Computed values

compound; space group; system; theory; remark; result
Rh2NiAl4; R-3m; neutral Ni vacancy, 28-atom cell; HSE03; -; electronic density of states near the Fermi level (within about 0.4 eV) 0.261 states/eV per atom
NbRhP; #62; P_Nb (q = 0), calculated in a cell of 24 atoms; HSE06; -; electronic density of states near the Fermi level (within about 0.4 eV) 0.372 states/eV per atom
MnCo2Al; #225; Ni_Co, 12.5% Ni substitution; r2SCAN; -; "electronic density of states near the Fermi level (within about 0.4 eV) 0.495 states/eV per atom; electron spin polarization in an energy window around E_F 42.37 %; net spin magnetic moment per cell 17.15 μB; highest spin moment of any atom 2.883 μB"
Hf2InN; #194; -; mTASK; -; electronic density of states near the Fermi level (within about 0.4 eV) 0.303 states/eV per atom
TiIrCuAl; F-43m; -; r²SCAN+SOC; -; electronic density of states near the Fermi level (within about 0.4 eV) 0.620 states/eV per atom
Cu2O3; #65; Zn_Cu (site 2 of 3), 1 of 12 replaced; PBEsol; -; "electronic density of states near the Fermi level (within about 0.4 eV) 0.647 states/eV per atom; electron spin polarization in an energy window around E_F -2.62 %; net spin magnetic moment per cell 1.982 μB; highest spin moment of any atom 0.137 μB"
FePt2Ni9; P4/mmm; Co substituting for Pt, 1 in 8; r2SCAN; -; "electronic density of states near the Fermi level (within about 0.4 eV) 0.887 states/eV per atom; electron spin polarization in an energy window around E_F -65.52 %; net spin magnetic moment per cell 44.32 μB; highest spin moment of any atom 3.199 μB"
Rh3Cu5; #166; -; HSEsol; -; electronic density of states near the Fermi level (within about 0.4 eV) 0.600 states/eV per atom
Sc3Co2Si3; #63; -; r²SCAN+SOC; -; electronic density of states near the Fermi level (within about 0.4 eV) 0.611 states/eV per atom
Ag7Al; Fm-3m; -; HISS; doubtful; electronic density of states near the Fermi level (within about 0.4 eV) 0.190 states/eV per atom
Ta2Si; #140; Ir_Si, 1 of 8 replaced; optB88-vdW; -; electronic density of states near the Fermi level (within about 0.4 eV) 0.604 states/eV per atom
Zr2V3Cr; #166; Nb_V, 1 of 12 replaced; r2SCAN; -; electronic density of states near the Fermi level (within about 0.4 eV) 1.330 states/eV per atom